{"formula": "amorphous Si₃N₄ with 4.3 NH₂ and 4.3 NH per 100 Å² of surface", "case": "reaction Ru(tmm)(CO)3 → Ru(tmm)(CO)2* + CO (Ru(tmm)(CO)3 = tricarbonyl(trimethylenemethane)ruthenium) at a full inhibitor layer of hexafluoroacetylacetone (enol) (bound by Hhfac + NH2* → C5HO2F6* + NH3; 1.7 per nm²), less one molecule per cell,, 1.16 nm² supercell, gas pressure 10 Pa", "xc": "transition-state theory on rev-vdW-DF2//r²SCAN+rVV10", "remark": "not checked against measurements; an unconfirmed saddle; its edge-sharing tetrahedra may be unusually reactive; one patch of a glass that a learned potential made; the slab has a lower form; with estimated vibrations", "log10 of the net rate per site in s⁻¹, ignoring competing reactions (150 °C)": -15.5, "log10 of the net rate per site in s⁻¹, ignoring competing reactions (250 °C)": -12.6, "log10 of the net rate per site in s⁻¹, ignoring competing reactions (350 °C)": -10.6}
{"formula": "gas-phase reaction SiF2(CH3)2 → SiF2CH2 + CH4", "xc": "rev-vdW-DF2//PBE0-D3(BJ)", "remark": "not checked against measurements", "reaction enthalpy at 298 K [kJ/mol]": 265.7}
{"formula": "monoclinic HfO2", "sg": "P21/c", "case": "C on O's site next to Sr on Hf's site, charge -2, at a 3-fold site of O, C1 symmetry, local vibrational mode: the only one, an asymmetric Hf-C-Hf stretch", "xc": "r²SCAN", "share of the mode's kinetic energy (on the defect's C)": 0.86}
{"formula": "gaseous In(NH2)2", "case": "name: diamidoindium", "xc": "PBE0-D3(BJ)//ωB97X-D3(BJ)", "remark": "not checked against measurements", "vertical ionization energy [eV]": 7.65, "adiabatic ionization energy [eV]": 6.66, "vertical electron affinity [eV]": 1.28, "adiabatic electron affinity [eV]": 1.69, "anion vertical detachment energy [eV]": 1.95}
{"formula": "bare W(110)", "case": "reaction W(CO)6 → W(CO)5* + CO* (dissociative adsorption), 1.13 nm² cell", "xc": "rev-vdW-DF2//r²SCAN+rVV10", "remark": "r2SCAN+rVV10 missed its lab check on barriers; a barrierless path may exist; a higher saddle may lie on the way; a lower path may exist; the saddle covers only a later part of the step", "activation barrier (from the start of the path) [eV]": 0.23, "transition-state energy (relative to the separated reactants) [eV]": -4.54, "reverse barrier [eV]": 0.56}
{"formula": "the gas-phase dissociation PtO(OH)2 → Pt(OH)2 + O", "xc": "ωB97M-V//ωB97X-D3(BJ)", "remark": "not checked against measurements; unsure, as CCSD(T) disagrees; a ground state's spin is unsure", "bond dissociation energy at 0 K [eV]": 2.81}
{"formula": "amorphous InGaZnO4 of low density (5.53 g/cm³)", "case": "Ga atom (bonded to 4 O at 1.82 to 1.91 Å), defect-free, quenched sample 2", "xc": "HSE06 on r²SCAN geometries", "remark": "such values missed their lab check; a learned potential made the glass", "quadrupole coupling C_Q of ⁷¹Ga [MHz]": -17.3}
{"formula": "Sb-doped In₂O₃ (Ia-3, 6.25% of In sites substituted, 1.9×10²¹ cm⁻³)", "case": "neutral dopants periodically arranged on sites with 6-fold oxygen coordination, undoped lattice constants from r2SCAN, SOC omitted", "xc": "r²SCAN", "remark": "not checked against measurements; one dopant per cell can't show mixed charge states", "number of free carriers per dopant in the host's bands": 0.00}
{"formula": "aqueous reaction Si(NH₂)₃-NHSiF₃ + OH⁻ (Si–N scission, SiN_x cluster model)", "case": "3 additional explicit H₂O, etchant at 1 mol L⁻¹, associative reaction path", "xc": "ωB97M-V/SMD//B3LYP-D4", "remark": "this method missed its lab check; ωB97M-V's Si-N barriers are far below those from measured etch rates", "gas-phase electronic part of the Gibbs energy barrier at 25 °C [kJ/mol]": -53.1, "continuum solvation part of the Gibbs energy barrier at 25 °C [kJ/mol]": 45.0, "zero-point part of the Gibbs energy barrier at 25 °C [kJ/mol]": 14.6, "thermal enthalpy part of the Gibbs energy barrier at 25 °C [kJ/mol]": -6.6, "entropic (-TΔS) part of the Gibbs energy barrier at 25 °C [kJ/mol]": 68.3}
{"formula": "amorphous In-Zn-O with In:Zn = 1:5", "case": "metal with a share of the trapped electrons at an O vacancy holding one H (charge -1; with two electrons trapped on metals)", "xc": "r²SCAN", "remark": "such values missed their lab check; a learned potential made the glass; most sites may ionize in a larger cell; most sites are probably less stable than at charge +1", "size of the quadrupole coupling C_Q of ⁶⁷Zn (mean over 6 sites where that is Zn) [MHz]": 28.6, "size of the quadrupole coupling C_Q of ⁶⁷Zn (lowest of 6 sites where that is Zn) [MHz]": 14.5, "size of the quadrupole coupling C_Q of ⁶⁷Zn (highest of 6 sites where that is Zn) [MHz]": 38.8, "scatter (1σ) of the size of the quadrupole coupling C_Q of ⁶⁷Zn (over 6 sites where that is Zn) [MHz]": 8.8}
{"formula": "clean Ru(0001) surface", "case": "surface Ru atom (bonded to 9 Ru, and to Cl of the adsorbate; level with the adsorbate-free surface's top heavy atom; one of 5 alike) beside reacted WOCl4 (split into Cl3OW (on Ru) and Cl (on Ru)), adsorption density 0.99 nm⁻²", "xc": "PBEsol ΔSCF on r²SCAN+rVV10 geometries", "remark": "its lab check passed, but had no case like this; other products may be lower", "core-level Ru 3d5/2 binding energy (from the Fermi level, calibrated to one measured line) [eV]": 279.76, "core-level Ru 3d5/2 binding-energy shift (relative to the substrate's own line) [eV]": -0.23}
{"formula": "amorphous Ga-Zn oxide (Ga:Zn = 2:1)", "case": "Zn atom (bonded to 4 O at 1.95 to 2.11 Å), defect-free, quenched sample 2", "xc": "r²SCAN with semicore states", "remark": "such values missed their lab check; a learned potential made the glass", "quadrupole coupling C_Q of ⁶⁷Zn [MHz]": 25.5}